Computed values

[r2SCAN] wurtzite-type Al₀.₆₇Sc₀.₃₃N with yttrium substituted on 8.33% of the cation sites, (0001) film at +3% biaxial strain, one quasi-random Al28Sc16Y4N48 cell (remark: the same calculation in HSE06 missed its lab check): computed band gap (counting any defect levels) = 2.86 eV
[HSE06 on r2SCAN+rVV10 geometries] non-polar Pbcn phase of HfO₂ with 12.5% of the cations replaced by La and 3.12% of the O sites vacant for charge compensation, stress-free, one quasi-random Hf28La4O62 cell (remark: not checked against measurements): computed band gap (counting any defect levels) = 5.14 eV
[PBEsol] polar o-Hf₀.₅Zr₀.₅O₂ with 3.12% of the cations replaced by Pb and 1.56% of the O sites left vacant as compensation, stress-free, one quasi-random Zr16Hf15PbO63 cell (remark: not checked against measurements): computed band gap (counting any defect levels) = 3.05 eV
[HSE06 on r2SCAN+rVV10 geometries] polar orthorhombic ZrO₂ (space group Pca2_1) with 3.12% of the cations replaced by Nb and 1.56% of the anions replaced by N, stress-free, one quasi-random Zr31NbO63N cell, lowest unconstrained path found for polarization reversal in 32 formula units: computed band gap (at the transition state) = 4.75 eV
[HSE06 on r2SCAN+rVV10 geometries] polar orthorhombic (Pca21) ZrO₂ with Y on 12.5% of the cation sites and Mo on 6.25% of the cation sites, stress-free, one quasi-random Zr26Y4Mo2O64 cell, uniform polarization reversal with the polar and spacer layers swapping roles: computed band gap (at the transition state) = 3.21 eV
[HSE06 on r2SCAN+rVV10 geometries] antipolar orthorhombic (Pbca) HfO2 with Ce on 12.5% of the cation sites, stress-free, one quasi-random Hf28Ce4O64 cell (remark: not checked against measurements): computed band gap (counting any defect levels) = 4.00 eV
[HSE06 on r2SCAN+rVV10 geometries] rutile TiO₂ supercell (8 formula units) with 1 Y and 1 Sb substituting for Ti atoms, lowest arrangement found, stress-free, space group C2/m (remark: not checked against measurements): computed band gap = 3.76 eV
[HSE06] wurtzite AlN with B on 16.7% of the cation sites, with the dopants confined to every second basal plane, stress-free, Al40B8N48 cell (remark: this method missed its lab check): computed band gap (counting any defect levels) = 4.94 eV
[HSE06 on r2SCAN+rVV10 geometries] antipolar o-ZrO₂ (Pbca), clamped to the polar phase's (111) plane at +1% biaxial strain, in its own lowest orientation (remark: not checked against measurements): computed band gap = 5.39 eV
[HSE06 on r2SCAN+rVV10 geometries] Ca-doped rocksalt Al₀.₆₇Sc₀.₃₃N with 6.25% cation substitution and charge-compensating vacancies on 2.08% of the nitrogen sites, stress-free, one quasi-random Al29Sc16Ca3N47 cell (remark: this method missed its lab check): computed band gap (counting any defect levels) = 1.71 eV
[HSE06 on r2SCAN+rVV10 geometries] polar o-ZrO₂ with 6.25% of the cations replaced by Er and 1.56% of the O sites left vacant as compensation, (111) film at +2% biaxial strain, one quasi-random Zr30Er2O63 cell (remark: not checked against measurements; 4f levels left out): computed band gap (counting any defect levels) = 4.92 eV
[HSE06] wurtzite AlN co-doped with Zn (8.33% of cation sites) and V (4.17% of cation sites), stress-free, one quasi-random Al42Zn4V2N48 cell (remark: this method missed its lab check): computed band gap (counting any defect levels) = 2.89 eV
[LDA] tetragonal (P42/nmc) ZrO2 with Si on 3.12% of the cation sites and uncompensated vacancies on 1.56% of the O sites, stress-free, one quasi-random Zr31SiO63 cell (remark: not checked against measurements): computed band gap (counting any defect levels) = 1.15 eV
[LDA] Si/Sn co-doped tetragonal HfO₂ (P42/nmc) with 3.12% Si and 3.12% Sn on the cation sites, stress-free, one quasi-random Hf30SiSnO64 cell (remark: not checked against measurements; the tetragonal cell is distorted, and is tetragonal only on average): computed band gap (counting any defect levels) = 3.95 eV
[r2SCAN+rVV10] non-polar orthorhombic Hf₀.₅Zr₀.₅O₂ (space group Pbcn) co-doped with 12.5 cat.% Lu and 12.5 cat.% Nb, stress-free, one quasi-random Hf12Zr12Lu4Nb4O64 cell (remark: not checked against measurements): computed band gap (counting any defect levels) = 3.92 eV
[LDA] P21/c monoclinic phase of HfO₂ with La dopants at 6.25% of cation sites and charge-neutralizing O vacancies at 1.56% of sites, clamped to the polar phase's (001) plane at +2% biaxial strain, in its own lowest orientation, one quasi-random Hf30La2O63 cell (remark: not checked against measurements): computed band gap (counting any defect levels) = 3.48 eV
[DD-PBE0 on r2SCAN+rVV10 geometries] Ruddlesden-Popper Sr2TiO4 with 1 Zr for Ti in 4 formula units, stress-free, space group P4/m (remark: not checked against measurements): computed band gap = 3.91 eV
[HSE06 on r2SCAN+rVV10 geometries] rutile TiO₂ supercell (8 formula units) containing 1 oxygen vacancy and 2 Ga substituting for Ti, lowest arrangement found, (101) film clamped to the lattice of RuO2, space group P1 (remark: not checked against measurements; for one orientation of the dopants): computed band gap = 3.71 eV
[r2SCAN+rVV10] perovskite SrTiO3 with 1 Y for Ti and 1 interstitial H in 8 formula units, lowest arrangement found, stress-free, space group P1 (remark: not checked against measurements): computed band gap = 2.53 eV
[r2SCAN+rVV10] Si-doped monoclinic HfO₂ (P21/c) with 6.25% of cation sites substituted, stress-free, one quasi-random Hf30Si2O64 cell (remark: not checked against measurements): computed band gap (counting any defect levels) = 4.72 eV
[HSE06 on r2SCAN+rVV10 geometries] Lu-doped tetragonal (P42/nmc) ZrO₂ with Lu on 6.25% of cation sites and compensating vacancies on 1.56% of O sites, clamped to the polar phase's (001) plane at -2% biaxial strain, in its own lowest orientation, one quasi-random Zr30Lu2O63 cell (remark: not checked against measurements): computed band gap (counting any defect levels) = 5.53 eV
[HSE06 on r2SCAN+rVV10 geometries] Pca2₁ HfO₂, (101) film at 0% biaxial strain, uniform polarization reversal with the polar and spacer layers swapping roles: computed band gap (at the transition state) = 6.53 eV
[HSE06 on r2SCAN+rVV10 geometries] wurtzite-type Al₀.₆₇Sc₀.₃₃N with lutetium substituted on 16.7% of the cation sites, stress-free, one quasi-random Al24Sc16Lu8N48 cell, lowest unconstrained path found for polarization reversal in 48 formula units: computed band gap (at the transition state) = 2.81 eV
[r2SCAN+rVV10] La,Ce-codoped t-HfO₂ (P42/nmc) with 6.25% La and 3.12% Ce on the cation sublattice and 1.56% of O sites vacant for charge compensation, stress-free, one quasi-random Hf29La2CeO63 cell (remark: not checked against measurements; the tetragonal cell is distorted, and is tetragonal only on average): computed band gap (counting any defect levels) = 1.85 eV